First-principles data

[PBEsol] Al2 Ga3 N2 Sb3 (space group R3m, No. 160): DOS within ~0.2 eV of EF = 0.295 states/eV per atom
[HSE06+D3(BJ)] ZrTe2 (space group R-3m), -1.2% uniaxial strain along [11-20]: DOS within ~0.2 eV of EF = 0.213 states/eV per atom, mean Fermi velocity ⟨vF⟩ = 6.068 10⁵ m/s, E_strain = 1.000 meV/atom, σ (uniaxial, tension positive) = -0.806 GPa
[MACE-MPA-0 (machine-learned potential)] As1 Cu1 In2 Se2 (space group I-4m2, No. 119), biaxial ε∥ = -3%, (001) plane: volume per atom = 26.3 Å³/atom
[MACE-MPA-0 (machine-learned potential)] Ga2Al2As3Sb (space group Cmm2), +3% uniaxial strain along [010], other dimensions held: lowest q = 0 optical phonon frequency ν_opt (minus sign if imaginary) = 71.88 cm-1